Pb3CdSnTe5 (R3m)
functional: SG4
remark: doubtful: the gap is so narrow that the bands may be inverted
average electron effective mass: 0.11 m_0

Sc2CuAgSn2S6 (Cm)
functional: DFT-HSE06
calculated lowest direct band-gap energy E_dir: 2.094 eV